First-principles data

trigonal HfNbPtS6 in P3m1, trigonal, uniaxial [11-20] strain of +1%; r2SCAN+D3(BJ); mean transverse strain -0.257 %
Y3PdZn2 in P4/mmm, -1.2% uniaxial strain along [001]; r²SCAN; mean transverse strain 0.374 %
trigonal Sb4S3Se2Te in P3m1, trigonal, uniaxial [1-100] strain of +1.5%; HSE06+D3; mean transverse strain -0.417 %
tetragonal Mg3Cd2ZnTe6 in P-4m2, tetragonal, uniaxial [001] strain of +0.5%; HSE; mean transverse strain -0.197 %